Simulation summary

Calculations on the (001) facet of MgIn2S4 (magnesium indium sulfide) (P4122) with r2SCAN+rVV10 yield a surface energy γ of 0.7 J m⁻².
Calculations on the (112) facet of Mg2PtSi2 (magnesium platinum silicide) (C2/m) with DFT-r2SCAN yield a surface energy γ of 1.1 J m⁻².